DFT results

Task: estimate the r²SCAN result for Zr5TiO2 (Pmmm).
Answer: net magnetization 0.00 μB per atom

Task: estimate the r²SCAN result for orthorhombic PtRhO$_{4}$ (Cmmm) (remark: the magnetic order is undecided).
Answer: net magnetization 0.15 μB per atom